First-principles data

compound; functional; H-H distance (broken bond, in the product) [Å]; H-H Mayer bond order (broken bond, in the product); Ir-H distance (new bond in the product) [Å]; Ir-H Mayer bond order (new bond in the product); Hirshfeld charge on the Ir in the product [e]
the gas-phase oxidative addition Ir(CH2CHCH2)(CO)3 + H2 → IrH2(CH2CHCH2)(CO)3; ωB97X-D3(BJ); 2.11; 0.04; 1.61; 0.80; 0.06